DFT results

compound & space group & method & largest altermagnetic band splitting [eV] & mean altermagnetic band splitting [eV] & energy of the lowest non-altermagnetic order relative to the lowest altermagnetic order [meV per magnetic atom] \\
\hline
NaRuO2F2 & P-421m & r2SCAN & 0.52 & 0.159 & 0.0 \\
CuBeO2 & P42/mmc & r2SCAN+U+rVV10 & 0.87 & 0.244 & 2.5 \\
V₂SF₄ & P4/nmm, No. 129 & r2SCAN+U & 0.04 & 0.006 & 0.0 \\
CuSO4 & Pnma & r2SCAN+U & 0.15 & 0.023 & 1.7 \\